DFT results

Compound	Space group	Case	Theory	Remark	Result
Rb$_{2}$PdF$_{6}$(111) surface	Fm$\bar{3}$m, #225	4.9 Å thick	r²SCAN	-	electron affinity χ 4.4 eV
SnGeSe$_{3}$	P2$_{1}$/c, #14	-	r2SCAN+rVV10	-	formation energy per atom -0.4 eV/atom
Nb$_{2}$WRuO$_{8}$(010) surface	Cmmm, #65	6.9 Å thick	r2SCAN+rVV10	-	WF 4.9 eV
Ti$_{2}$O$_{3}$	-	(11$\bar{2}$0) slab, approx. thickness 8 Å, S instead of the outermost O	HSE	-	calculated E$_{gap}$ 0.0 eV
Sc$_{2}$AgGa	Fm$\bar{3}$m, #225	neutral Ag antisite on the Sc site, pure-element reservoirs, 32-atom supercell	r2SCAN+rVV10	-	ΔE$_{f}$ 1.2 eV
Sr$_{3}$SSe$_{2}$	P$\bar{3}$m1, #164	-	DSH	-	calculated largest energy gap near the Fermi level 3.963 eV; calculated gap between the highest occupied and lowest unoccupied levels 3.963 eV
K2LiAlH6	Fm-3m	-	r²SCAN	-	unit-cell parameter a 7.762 Å
ScIrCoGa	F$\bar{4}$3m, #216	-	BLYP	doubtful: it includes the strain energy of another functional's geometry	formation energy per atom -0.6 eV/atom
SnSi$_{3}$	P3m1, #156	neutral Sn vacancy (site 1 of 3), 36 atoms/cell	HSE	-	density of electronic states g(E) within roughly 0.4 eV on either side of the Fermi level 0.176 states/eV per atom
Te(001) surface	Pm$\bar{3}$m, #221	6.5 Å thick	PET-OMAD-S (machine-learned potential)	-	γ$_{surf}$ 0.2 J m-2
Sc3Rh2In3	P-62m	Sn substituting for In, 1 in 9	rev-vdW-DF2	doubtful: it includes the strain energy of another functional's geometry	ΔE$_{sub}$ -0.1 eV
ScRuIn(110) surface	I4mm, #107	7.1 Å thick	r²SCAN	-	γ$_{surf}$ 1.6 J m-2
Ni$_{5}$GeS$_{2}$	I4/mmm, #139	atomically thin sheet, 2 layers thick	HISS	-	calculated E$_{gap}$ 0.0 eV
Ag$_{2}$BiInS$_{4}$	Pmn2$_{1}$, #31	-	TASK	-	calculated largest energy gap near the Fermi level 1.958 eV; calculated gap between the highest occupied and lowest unoccupied levels 1.958 eV
hexagonal WSi2	P6222	Ir substituting for W, 1 in 9	r²SCAN	-	ΔE$_{sub}$ 1.7 eV
Ga$_{2}$AlN$_{2}$As	Pm, #6	neutral Al antisite on the Ga site (site 3 of 4), 24 atoms/cell	DFT-LDA	-	density of electronic states g(E) within roughly 0.4 eV on either side of the Fermi level 0.082 states/eV per atom